{"compound": "In2WO5", "space_group": "P21/c", "method": "r2SCAN meta-GGA", "formation energy [eV/atom]": -1.91}
{"compound": "cobalt(II) pyrovanadate", "space_group": "C2/c", "method": "r2SCAN+U", "shear modulus [GPa]": 31, "Young's modulus [GPa]": 81}
{"compound": "Y2Fe3Ir", "space_group": "P63/mmc", "method": "r2SCAN meta-GGA", "volume [Å³/atom]": 17.2}
{"compound": "VPdAu", "space_group": "Imm2", "method": "DFT-LDA", "formation energy [eV/atom]": -0.22}